trigonal Co2AlPb2 in No. 164 | LDA | atomic volume: 18.1 Å3/atom
rhombohedral CaTa2V2O11 in No. 166 | PBE+U | calculated lowest unoccupied minus highest occupied band energy on the Brillouin-zone sampling grid (can exceed the band gap, 0 if smaller than 0.1 eV): 2.67 eV
PtPI, 2D slab, +1% biaxial strain in its plane | PBE (remark: doubtful) | E_vac − E_CBM: 3.95 eV
SbAs in R3m, +3% shear strain between [11-20] and [0001] | LDA (remark: without LO-TO splitting) | ω_max(Γ): 178 cm⁻¹
orthorhombic Ti2Au3In3 in No. 38 | r2SCAN | electronic DOS in a window of about ±0.2 eV centered on the Fermi energy: 0.592 states/eV per atom
orthorhombic WO2Cl2 in No. 26, -2% uniaxial strain along [100] | rev-vdW-DF2 | atomic volume: 23.3 Å3/atom
trigonal Hf2TiNb3N6 in No. 156, -1.5% uniaxial strain along [11-20] | LDA | mean ε_trans: 0.515 %
Sr2PbNbO6 in P4mm | MACE-MPA-0 (machine-learned potential) | relative energy E_rel (reference: P4/mmm structure): -59.15 meV atom⁻¹
tetragonal ReSO6 in No. 139, at 7.5 GPa | PBE | electronic DOS in a window of about ±0.4 eV centered on the Fermi energy: 0.273 states/eV per atom
monoclinic HfTa2NbC4 in No. 8 | r2SCAN+rVV10 | electronic DOS in a window of about ±0.2 eV centered on the Fermi energy: 0.289 states/eV per atom
TaWTe4, 2D slab, +1.5% biaxial strain in its plane | PBE | electronic DOS in a window of about ±0.2 eV centered on the Fermi energy: 0.652 states/eV per atom | energy relative to the unstrained structure: 3.607 meV atom⁻¹ | mean normal membrane stress (tension positive): 1.142 N/m
tetragonal AlAsO4 in No. 82, +0.8% biaxial strain in the (001) plane | r2SCAN | calculated min. direct gap: 5.077 eV
gamma′-Fe3NiN | PBEsol | lattice parameter a: 3.730 Å | density ρ: 7.686 g cm⁻³ | average nearest-neighbour interatomic distance: 2.020 Å | minimum first-shell coordination distance d_min of Ni: 2.638 Å | maximum first-shell Ni–neighbour separation r_max: 2.638 Å [observed: a = 3.79 Å (cubic antiperovskite)]
tetragonal RbCuTe in No. 129, +0.5% biaxial strain in the (001) plane | PBE | atomic volume: 30.4 Å3/atom
Rb2PtSi2 in P-3m1 | r2SCAN | formation enthalpy: -0.08 eV atom⁻¹
tetragonal Pb2InNbO6 in No. 123 | PBE (remark: doubtful) | harmonic average of the effective mass of holes over crystal directions: 0.687 m0